Simulation summary

Within HSE06 (partly with r²SCAN force constants) + T-matrix and Boltzmann transport, Pb on Si's site in 3C-SiC [F-43m] (neutral, 1e20 defects/cm³) (remark: the same calculation in r2SCAN missed its lab check; from a small supercell, whose images affect the defect strongly) is found to have a lattice thermal conductivity suppression (1 − κ_L/κ_L,0) at 300 K of 67 % and a Δ(1/κ) at 300 K of 3.8 m K/kW.
Within r²SCAN + T-matrix and Boltzmann transport, Naᵢ in cubic diamond (C) (charge +1, no free-carrier scattering, 1e20 defects/cm³) (remark: this method missed its lab check on dopants that give free carriers) is found to have a lattice thermal conductivity suppression (1 − κ_L/κ_L,0) at 300 K of 75 % and a Δ(1/κ) at 300 K of 1.3 m K/kW.
Within r²SCAN + T-matrix and Boltzmann transport, Mgᵢ in cubic InP [#216] (charge +2, no free-carrier scattering, 1e20 defects/cm³) (remark: this method missed its lab check on dopants that give free carriers; the defect's scattering is probably a little low) is found to have a lattice thermal conductivity suppression (1 − κ_L/κ_L,0) at 300 K of 52 % and a Δ(1/κ) at 300 K of 17 m K/kW.
Within PBEsol (partly with r²SCAN force constants) + T-matrix and Boltzmann transport, Ca_{Zn} in ZnInGaO₄ [#160] (ordered model, neutral, 1e20 defects/cm³, averaged over directions) (remark: the same calculation in r2SCAN missed its lab check; the real, disordered material conducts heat much less well; probably a little high, from the phonon mesh) is found to have a lattice thermal conductivity suppression (1 − κ_L/κ_L,0) at 300 K of 9.1 % and a Δ(1/κ) at 300 K of 4.3 m K/kW.
Sb_{B} in zincblende BP (neutral, 1e20 defects/cm³) was studied in PBEsol (partly with r²SCAN force constants) + T-matrix and Boltzmann transport (remark: the same calculation in r2SCAN missed its lab check; rough, as its electronic state depends on the k-points), where its lattice thermal conductivity suppression (1 − κ_L/κ_L,0) at 300 K equals 74 % and its Δ(1/κ) at 300 K equals 5.8 m K/kW.
Sr_{Ga} in zincblende GaAs (charge -1, Sr relaxed off the site, no free-carrier scattering, 1e20 defects/cm³) was studied in r²SCAN + T-matrix and Boltzmann transport (remark: this method missed its lab check on dopants that give free carriers; the defect's scattering is probably a little low; rough, as an atom is too loosely held to be harmonic), where its lattice thermal conductivity suppression (1 − κ_L/κ_L,0) at 300 K equals 61 % and its Δ(1/κ) at 300 K equals 37 m K/kW.
Al_{Ga} in monoclinic Ga₂O₃ (tetrahedral Ga site, neutral, 1e20 defects/cm³, averaged over directions) was studied in r²SCAN + T-matrix and Boltzmann transport (remark: this method missed its lab check; probably a little high, from the phonon mesh), where its lattice thermal conductivity suppression (1 − κ_L/κ_L,0) at 300 K equals 4.6 % and its Δ(1/κ) at 300 K equals 2.6 m K/kW.
Within HSE06 (partly with r²SCAN force constants) + T-matrix and Boltzmann transport, interstitial Ta in wurtzite AlN [P63mc] (charge +5, no free-carrier scattering, 1e20 defects/cm³, averaged over directions) (remark: the same calculation in r2SCAN missed its lab check on dopants that give free carriers; the defect's scattering is probably a little low) is found to have a lattice thermal conductivity suppression (1 − κ_L/κ_L,0) at 300 K of 79 % and a Δ(1/κ) at 300 K of 11 m K/kW.
Within r²SCAN + T-matrix and Boltzmann transport, C on N's site in BN [F-43m] (charge -1, no free-carrier scattering, 1e20 defects/cm³) (remark: this method missed its lab check on dopants that give free carriers; the defect's scattering is probably a little low) is found to have a lattice thermal conductivity suppression (1 − κ_L/κ_L,0) at 300 K of 2.0 % and a Δ(1/κ) at 300 K of 0.024 m K/kW.
As_{Ga} in α-GaN (neutral, 1e20 defects/cm³, averaged over directions) was studied in PBEsol (partly with r²SCAN force constants) + T-matrix and Boltzmann transport (remark: the same calculation in r2SCAN missed its lab check), where its lattice thermal conductivity suppression (1 − κ_L/κ_L,0) at 300 K equals 55 % and its Δ(1/κ) at 300 K equals 5.4 m K/kW.
As_{N} in beta-Si₃N₄ (6h N site, charge +2, As relaxed off the site, like an interstitial beside a vacancy, no free-carrier scattering, 1e20 defects/cm³, averaged over directions) was studied in PBEsol (partly with r²SCAN force constants) + T-matrix and Boltzmann transport (remark: the same calculation in r2SCAN missed its lab check on dopants that give free carriers; the defect's scattering is probably a little low; this method makes the pure crystal's conductivity far too high; a defect's relative effect may be much too large), where its lattice thermal conductivity suppression (1 − κ_L/κ_L,0) at 300 K equals 71 %.
Within PBEsol (partly with r²SCAN force constants) + T-matrix and Boltzmann transport, S_{As} in cubic BAs [#216] (charge +1, no free-carrier scattering, 1e20 defects/cm³) (remark: the same calculation in r2SCAN missed its lab check on dopants that give free carriers) is found to have a lattice thermal conductivity suppression (1 − κ_L/κ_L,0) at 300 K of 80 % and a Δ(1/κ) at 300 K of 3.2 m K/kW.
Within HSE06 (partly with r²SCAN force constants) + T-matrix and Boltzmann transport, Ni_{Al} in alpha-Al₂O₃ [#167] (charge -1, 2 unpaired electrons, no free-carrier scattering, 1e20 defects/cm³, averaged over directions) (remark: the same calculation in r2SCAN missed its lab check on dopants that give free carriers; the defect's scattering is probably a little low; leaves out scattering by the defect's spin or reorientation) is found to have a lattice thermal conductivity suppression (1 − κ_L/κ_L,0) at 300 K of 13 % and a Δ(1/κ) at 300 K of 4.1 m K/kW.